Computed values

| Formula | Space group | Method | Work function [eV] |
|---|---|---|---|
| RhPbBi (010) surface | Fmmm | r²SCAN | 3.92 |
| ScTi8O6 (201) surface | P2/c | r²SCAN | 3.41 |